DFT results

Within r²SCAN+rVV10, an unsupported 8-cation-layer (101) slab cleaved from ferroelectric o-Hf0.5Zr0.5O2 (Pca21) (P ∥ c, alternating Hf/Zr planes, ε_biaxial = -3%, clean) (remark: not checked against measurements; it may have no barrier to the lower form; only metastable) is found to have a film-center polar displacement along the bulk polar direction divided by the bulk polar displacement of 61 %, an abs. IP polar displacement, cations vs. anions, film center of 0.205 angstrom and a polar displacement of cations relative to anions at the film center, toward the positive surface of 0.064 angstrom.
Within r²SCAN+rVV10, a (0001) slab in vacuum with 6 cation layers cleaved from bulk wurtzite ZnO (space group P6_3mc) (cell: 2×2, cell area: 36 Å², adsorbates per cell: 4 × (Cl⁻ on positive face + H⁺ on negative face)) (remark: not checked against measurements) is found to have a film-center polar displacement along the bulk polar direction divided by the bulk polar displacement of 103 %, an abs. IP polar displacement, cations vs. anions, film center of 0.000 angstrom and a polar displacement of cations relative to anions at the film center, toward the positive surface of 0.641 angstrom.
a free-standing (010) film of 6 cation layers cut from polar orthorhombic (Pca21) ZrO2 (polar axis c, with 4 H2O taken up on each face per 27 Å² cell) was studied in r²SCAN+rVV10 (remark: not checked against measurements), where its film-center polar displacement along the bulk polar direction divided by the bulk polar displacement equals 109 %, its abs. IP polar displacement, cations vs. anions, film center equals 0.315 angstrom and its magnitude of the out-of-plane cation–anion polar displacement at the film center equals 0.000 angstrom.
Within r²SCAN+rVV10, a free-standing (101) film of 8 cation layers cut from polar orthorhombic (Pca21) HfO2 (polar axis c, with 1 × (O replaced by 2 Cl) on each face per 36 Å² cell) (remark: not checked against measurements; it may have no barrier to the lower form; only metastable) is found to have a film-center polar displacement along the bulk polar direction divided by the bulk polar displacement of 48 %, an abs. IP polar displacement, cations vs. anions, film center of 0.137 angstrom and a polar displacement of cations relative to anions at the film center, toward the positive surface of 0.062 angstrom.